1. TaMoRhCo (space group Fmmm): HSE calculated band-gap energy 0.0 eV
2. BaIr4Si4 (space group I4/m), Sb replacing Si, 1 out of 12: rSCAN (remark: doubtful: it includes the strain energy of another functional's geometry) energy of substitution 2.1 eV